Calculated properties

Al5W [P6322, hexagonal], 0.2 at.% excess W; PBEsol + dilute-defect thermodynamics (remark: the same calculation in r2SCAN missed its lab check on diffusion in compounds; a lower path may exist); Arrhenius activation energy of D⊥c for the W antisite-vacancy pair at 300 °C, including defect formation and migration: 2.82 eV; total effective activation energy for diffusion perpendicular to the c axis by vacancy pairs (divacancies) at 300 °C, formation plus migration: 7.89 eV